Calculations on the elementary step CH$_3$CH(CH$_3$)NCHCHNC(CH)CH$_3$* → CH$_3$C(CH)NCHCHNC(CH$_3$)CH$_3$* + H* at the Al/Ni-terminated (110) surface of NiAl with r2SCAN+rVV10//rev-vdW-DF2 (remark: the same calculation in rev-vdW-DF2 missed its lab check) yield an E$_a$ from the adsorbed reactant of 1.01 eV.